Simulation summary

| Compound | Theory | Remark | Result |
|---|---|---|---|
| Ge–Sb–Te–Se glass (20 at.% Ge, 38 at.% Sb, 23 at.% Te and 19 at.% Se) | r²SCAN+rVV10 | a learned potential made the glass | harmonic lattice specific heat C_V at 100 K 0.186 J/g·K; harmonic lattice specific heat C_V at 150 K 0.211 J/g·K; harmonic lattice specific heat C_V at 200 K 0.221 J/g·K; harmonic lattice specific heat C_V at 250 K 0.227 J/g·K; harmonic lattice specific heat C_V at 300 K 0.230 J/g·K; harmonic lattice specific heat C_V at 400 K 0.233 J/g·K |
| Si3C glass (mass density 2.384 g cm⁻³) | r²SCAN+rVV10 | a learned potential made the glass | harmonic lattice specific heat C_V at 500 K 0.905 J/g·K; harmonic lattice specific heat C_V at 600 K 0.941 J/g·K |
| Si-Al-O-N glass (cation ratio Si:Al = 73:27, N/(N+O) = 0.43) | r²SCAN+rVV10 | a learned potential made the glass | harmonic lattice specific heat C_V at 100 K 0.205 J/g·K; harmonic lattice specific heat C_V at 150 K 0.363 J/g·K; harmonic lattice specific heat C_V at 200 K 0.503 J/g·K; harmonic lattice specific heat C_V at 250 K 0.624 J/g·K; harmonic lattice specific heat C_V at 300 K 0.725 J/g·K; harmonic lattice specific heat C_V at 400 K 0.875 J/g·K |
| Si-Ca-O-N glass (cation ratio Si:Ca = 89:11, N/(N+O) = 0.59) | r²SCAN+rVV10 | a learned potential made the glass | harmonic lattice specific heat C_V at 100 K 0.205 J/g·K; harmonic lattice specific heat C_V at 150 K 0.355 J/g·K; harmonic lattice specific heat C_V at 200 K 0.489 J/g·K; harmonic lattice specific heat C_V at 250 K 0.604 J/g·K; harmonic lattice specific heat C_V at 300 K 0.701 J/g·K; harmonic lattice specific heat C_V at 400 K 0.846 J/g·K |
| SiBZnOx glass (Si:B:Zn = 86:7:7) | r²SCAN+rVV10 | a learned potential made the glass; the cells have voids | harmonic lattice specific heat C_V at 100 K 0.264 J/g·K; harmonic lattice specific heat C_V at 150 K 0.406 J/g·K; harmonic lattice specific heat C_V at 200 K 0.526 J/g·K; harmonic lattice specific heat C_V at 250 K 0.628 J/g·K; harmonic lattice specific heat C_V at 300 K 0.715 J/g·K; harmonic lattice specific heat C_V at 400 K 0.848 J/g·K |
| As–Sb–Te glass (20 at.% As, 11 at.% Sb and 69 at.% Te) | r²SCAN+rVV10 | a learned potential made the glass | harmonic lattice specific heat C_V at 100 K 0.176 J/g·K; harmonic lattice specific heat C_V at 150 K 0.195 J/g·K; harmonic lattice specific heat C_V at 200 K 0.203 J/g·K; harmonic lattice specific heat C_V at 250 K 0.207 J/g·K; harmonic lattice specific heat C_V at 300 K 0.209 J/g·K; harmonic lattice specific heat C_V at 400 K 0.211 J/g·K |
| Zr0.59Y0.31Ta0.1Ox glass | r²SCAN+rVV10 | a learned potential made the glass | harmonic lattice specific heat C_V at 500 K 0.501 J/g·K; harmonic lattice specific heat C_V at 600 K 0.517 J/g·K |
| non-crystalline Co–Hf–Mo–B (73 at.% Co, 13 at.% Hf, 8 at.% Mo and 6 at.% B) | r2SCAN | a learned potential made the glass | harmonic lattice specific heat C_V at 100 K 0.190 J/g·K; harmonic lattice specific heat C_V at 150 K 0.249 J/g·K; harmonic lattice specific heat C_V at 200 K 0.279 J/g·K; harmonic lattice specific heat C_V at 250 K 0.296 J/g·K; harmonic lattice specific heat C_V at 300 K 0.307 J/g·K; harmonic lattice specific heat C_V at 400 K 0.318 J/g·K |
| amorphous Fe58B21Co16Zr5 | r2SCAN | a learned potential made the glass | harmonic lattice specific heat C_V at 100 K 0.226 J/g·K; harmonic lattice specific heat C_V at 150 K 0.322 J/g·K; harmonic lattice specific heat C_V at 200 K 0.379 J/g·K; harmonic lattice specific heat C_V at 250 K 0.415 J/g·K; harmonic lattice specific heat C_V at 300 K 0.439 J/g·K; harmonic lattice specific heat C_V at 400 K 0.466 J/g·K |
| Si-Sr-Al-O-N glass (cation ratio Si:Sr:Al = 65:21:14, N/(N+O) = 0.4) | r²SCAN+rVV10 | a learned potential made the glass | harmonic lattice specific heat C_V at 100 K 0.218 J/g·K; harmonic lattice specific heat C_V at 150 K 0.342 J/g·K; harmonic lattice specific heat C_V at 200 K 0.447 J/g·K; harmonic lattice specific heat C_V at 250 K 0.536 J/g·K; harmonic lattice specific heat C_V at 300 K 0.610 J/g·K; harmonic lattice specific heat C_V at 400 K 0.718 J/g·K |
| Ga0.52Ge0.28Si0.2Ox glass | r²SCAN+rVV10 | a learned potential made the glass | harmonic lattice specific heat C_V at 100 K 0.217 J/g·K; harmonic lattice specific heat C_V at 150 K 0.323 J/g·K; harmonic lattice specific heat C_V at 200 K 0.407 J/g·K; harmonic lattice specific heat C_V at 250 K 0.474 J/g·K; harmonic lattice specific heat C_V at 300 K 0.527 J/g·K; harmonic lattice specific heat C_V at 400 K 0.600 J/g·K |
| non-crystalline Fe–Cr–Si–B (73 at.% Fe, 6 at.% Cr, 5 at.% Si and 16 at.% B) | r2SCAN | a learned potential made the glass | harmonic lattice specific heat C_V at 500 K 0.502 J/g·K; harmonic lattice specific heat C_V at 600 K 0.510 J/g·K |
| amorphous Zn67Ga33 oxide | r²SCAN+rVV10 | a learned potential made the glass | harmonic lattice specific heat C_V at 100 K 0.229 J/g·K; harmonic lattice specific heat C_V at 150 K 0.326 J/g·K; harmonic lattice specific heat C_V at 200 K 0.400 J/g·K; harmonic lattice specific heat C_V at 250 K 0.455 J/g·K; harmonic lattice specific heat C_V at 300 K 0.494 J/g·K; harmonic lattice specific heat C_V at 400 K 0.544 J/g·K |
| amorphous Nb76Ti24 oxide | r²SCAN+rVV10 | a learned potential made the glass | harmonic lattice specific heat C_V at 100 K 0.208 J/g·K; harmonic lattice specific heat C_V at 150 K 0.318 J/g·K; harmonic lattice specific heat C_V at 200 K 0.404 J/g·K; harmonic lattice specific heat C_V at 250 K 0.469 J/g·K; harmonic lattice specific heat C_V at 300 K 0.517 J/g·K; harmonic lattice specific heat C_V at 400 K 0.580 J/g·K |
| amorphous Si28Te72 | r²SCAN+rVV10 | a learned potential made the glass | harmonic lattice specific heat C_V at 100 K 0.171 J/g·K; harmonic lattice specific heat C_V at 150 K 0.200 J/g·K; harmonic lattice specific heat C_V at 200 K 0.217 J/g·K; harmonic lattice specific heat C_V at 250 K 0.227 J/g·K; harmonic lattice specific heat C_V at 300 K 0.233 J/g·K; harmonic lattice specific heat C_V at 400 K 0.240 J/g·K |
| B0.55Si0.45Ox glass | r²SCAN+rVV10 | a learned potential made the glass; the cells have voids | harmonic lattice specific heat C_V at 500 K 1.08 J/g·K; harmonic lattice specific heat C_V at 600 K 1.17 J/g·K |
| amorphous Si52Al48 oxynitride with 20% N | r²SCAN+rVV10 | a learned potential made the glass | harmonic lattice specific heat C_V at 500 K 0.987 J/g·K; harmonic lattice specific heat C_V at 600 K 1.05 J/g·K |
| Si0.873N0.127:H glass (37 at.% H, mass density 2.264 g cm⁻³) | r²SCAN+rVV10 | a learned potential made the glass | harmonic lattice specific heat C_V at 500 K 1.10 J/g·K; harmonic lattice specific heat C_V at 600 K 1.16 J/g·K |
| amorphous Sn80Ge20 oxide | r²SCAN+rVV10 | a learned potential made the glass | harmonic lattice specific heat C_V at 100 K 0.161 J/g·K; harmonic lattice specific heat C_V at 150 K 0.242 J/g·K; harmonic lattice specific heat C_V at 200 K 0.306 J/g·K; harmonic lattice specific heat C_V at 250 K 0.355 J/g·K; harmonic lattice specific heat C_V at 300 K 0.392 J/g·K; harmonic lattice specific heat C_V at 400 K 0.440 J/g·K |
| amorphous Si74Y26 oxide | r²SCAN+rVV10 | a learned potential made the glass | harmonic lattice specific heat C_V at 500 K 0.788 J/g·K; harmonic lattice specific heat C_V at 600 K 0.834 J/g·K |
| Si-Mg-O-N glass (cation ratio Si:Mg = 71:29, N/(N+O) = 0.66) | r²SCAN+rVV10 | a learned potential made the glass | harmonic lattice specific heat C_V at 500 K 0.991 J/g·K; harmonic lattice specific heat C_V at 600 K 1.05 J/g·K |
| Al0.47Hf0.35Si0.18Ox glass | r²SCAN+rVV10 | a learned potential made the glass | harmonic lattice specific heat C_V at 500 K 0.537 J/g·K; harmonic lattice specific heat C_V at 600 K 0.563 J/g·K |
| Si-Mg-B-O-N glass (cation ratio Si:Mg:B = 53:39:8, N/(N+O) = 0.15) | r²SCAN+rVV10 | a learned potential made the glass | harmonic lattice specific heat C_V at 500 K 1.02 J/g·K; harmonic lattice specific heat C_V at 600 K 1.09 J/g·K |
| B0.4C0.24N0.36:H glass (50 at.% H, mass density 1.810 g cm⁻³) | r²SCAN+rVV10 | a learned potential made the glass; the glass is under strong stress | harmonic lattice specific heat C_V at 100 K 0.302 J/g·K; harmonic lattice specific heat C_V at 150 K 0.534 J/g·K; harmonic lattice specific heat C_V at 200 K 0.763 J/g·K; harmonic lattice specific heat C_V at 250 K 0.988 J/g·K; harmonic lattice specific heat C_V at 300 K 1.21 J/g·K; harmonic lattice specific heat C_V at 400 K 1.61 J/g·K |